transition state of the gas-phase ligand exchange Hf(N(CH3)2)4 + BCl3 → Hf(N(CH3)2)3Cl + BCl2N(CH3)2, singlet path, step 2 of 2 / ωB97X-D3(BJ) / B-N internuclear distance for the bond formed in going from reactants to products: 1.47 Å / boron-nitrogen bond order from Mayer analysis for the bond that the reaction forms: 1.08
transition state of the gas-phase ligand exchange Sc(Me-amd)Cp2 + BH3 → ScHCp2 + BH2N(C(CH3)(NCH3))(CH3), singlet path, step 2 of 2; Me-amd: N,N'-dimethylacetamidinate / ωB97X-D3(BJ) / B-N internuclear distance for the bond formed in going from reactants to products: 1.49 Å / boron-nitrogen bond order from Mayer analysis for the bond that the reaction forms: 1.28